HSE06 gives magnesium orthogermanate [Imma] a computed band gap of 4.93 eV. When Mg2GeO4 (spinel, Fd-3m) is measured, the optical gap is 5.1 eV (film, spectroscopic ellipsometry).
r2SCAN+U predicts that Na2NiCrF7 [Imma] has a computed band gap of 4.01 eV.
HSE06 gives CoIrTe₆ (cobalt iridium telluride) [R-3] a computed band gap of 0.00 eV.
r²SCAN predicts that the Ti-Mn-Pt compound Ti₄Mn₃Pt [Pmmm] has a computed band gap of 0.00 eV.
HSE06 gives BaWF₆ (barium tungsten fluoride) [C2/m] a computed band gap of 2.21 eV.
r²SCAN predicts that La5Sn3I [P63/mcm] has a computed band gap of 0.00 eV.
HSE06 gives KTl₂Np₃O₁₂ (potassium thallium neptunium oxide) [R-3m] a computed band gap of 2.29 eV.
HSE06 predicts that CuNi5Se8 [F-43m] has a computed band gap of 0.00 eV.
HSE06 predicts that Cs₂V₂O(PO₄)₂ [P-1] has a computed band gap of 3.82 eV.
r²SCAN gives Na₂HfSi₄O₁₁ [C2/c] a computed band gap of 5.33 eV.
HSE06 predicts that CsGaZrBr₆ (cesium gallium zirconium bromide) [P-31c] has a computed band gap of 2.87 eV.
HSE06 gives Tb7RuI12 [R-3] (remark: 4f levels left out) a computed band gap of 0.23 eV.
HSE06 predicts that RbU(SO₄)₂ [P6₃/mmc] has a computed band gap of 3.30 eV.
r²SCAN gives the Ca-Au-Al compound Ca₄Au₉Al₁₃ [P-6m2] a computed band gap of 0.00 eV.
r²SCAN predicts that La₂Zn₃Ge₄ (lanthanum zinc germanide) [Cmce] has a computed band gap of 0.00 eV.
HSE06 predicts that Ba₇Cr(BO₃)₆ [P-1] has a computed band gap of 1.85 eV.